DFT results

Fe₅Pt₃ [I-4m2, tetragonal] | MACE-MPA-0 (machine-learned potential) | elastic constant C44 98.66 GPa | Poisson's ratio (Hill average) 0.351
Al₃Te₂Se₂ [C2/m, monoclinic], on the lattice of Sc3Te2Se2 | PET-OMat-S (machine-learned potential) | shear modulus (Hill average) 22.74 GPa | Young's modulus (Hill average) 54.33 GPa | Poisson's ratio (Hill average) 0.195 | longitudinal speed of sound in a polycrystal 3.615 km/s | transverse speed of sound in a polycrystal 2.226 km/s | elastic Debye temperature 248.3 K
Ti₄VAl₃ [I4/mmm, tetragonal], on the lattice of Ti4VGa3 | DFT-r2SCAN | elastic constant C44 108.8 GPa | Poisson's ratio (Hill average) 0.317 | longitudinal speed of sound in a polycrystal 7.154 km/s | transverse speed of sound in a polycrystal 3.700 km/s | elastic Debye temperature 496.5 K
Cs₃NaTe₄ [Immm, orthorhombic], +0.8% uniaxial strain along [001] | DFT-r2SCAN | volume 50.0 Å³ per atom
Ta₄IrZn₃ [Pmmm, orthorhombic] | DFT-HSE06 | formation energy -0.18 eV per atom
VAg₂ [Cmcm, orthorhombic] | DFT-r2SCAN | density of states within about 0.4 eV of the Fermi level 0.697 states/eV per atom | largest spin moment on one atom 2.434 μB
La2NiSb [Pnma], +1% uniaxial strain along [001] | DFT-PBEsol | density of states within about 0.4 eV of the Fermi level 0.838 states/eV per atom | energy relative to the unstrained cell 0.385 meV/atom | uniaxial stress, positive in tension 0.477 GPa
Sc₂MnCuGa₄ [Amm2, orthorhombic] | PBEsol+SOC | calculated band gap 0.00 eV
GeSiC3 [Imm2], at 7.5 GPa | DFT-PBEsol | calculated band gap 0.00 eV
CBr3F [Pnma], at 6 GPa | HSE06+D3(BJ) | calculated smallest direct gap 4.637 eV
C₂H₆Zn [P2₁/c, monoclinic], at 2 GPa | r2SCAN+D3(BJ) | lowest optical phonon at the zone centre (negative if imaginary) 65.47 cm⁻¹
GeZrF₆ [Cmme, orthorhombic] | DFT-PBEsol (remark: doubtful) | hole mass (harmonic mean over directions) 1.278 m_e
HfTiPtS₆ [Cm, monoclinic] | r2SCAN+rVV10 (remark: doubtful) | electron effective mass 0.77 electron masses
Ta₂Ir₃Co₃ [Pm, monoclinic], on the lattice of Mo2Ir3Co3 | MVS (remark: doubtful: the cells may be in different spin or electronic states, so their differences needn't come from the stated change) | density of states within about 0.2 eV of the Fermi level 0.641 states/eV per atom
Ti₅Cr [Cmmm, orthorhombic] | WC | density of states within about 0.2 eV of the Fermi level 1.274 states/eV per atom
ZrSHCl [R3m] | rVV10 | calculated smallest direct gap 2.162 eV
TaNb2W3Al2 [C2], on the lattice of TaMo2W3Al2 | DFT (LDA) | density of states within about 0.2 eV of the Fermi level 0.929 states/eV per atom
Co₅PbGe [P4/mmm, tetragonal] | DFT-PBEsol | calculated band gap 0.00 eV
Al₃GaS₄Te₂ [Cm, monoclinic] | PET-OMAD-S (machine-learned potential) (remark: without LO-TO splitting) | highest zone-center phonon 478 cm⁻¹
TiPt₃Se₆Te₂ [P3m1, trigonal] | PET-OMat-S (machine-learned potential) (remark: doubtful: it includes the strain energy of another functional's geometry) | formation energy -0.54 eV per atom
ZnGaAlS₄ [I-4, tetragonal] | DFT-PBEsol | electron effective mass 0.25 electron masses
SnSi₅N₈ [F-43m, cubic] | GFN1-xTB (tight binding) | volume 9.4 Å³ per atom
Ba₂SrAl₂SnS₉ [P-3m1, trigonal] | N12 | density of states within about 0.4 eV of the Fermi level 0.539 states/eV per atom
Cs₂Na₂HfSe₄ [C222, orthorhombic], on the lattice of Cs2Ag2HfSe4 | DFT-HSE06 | calculated smallest direct gap 3.636 eV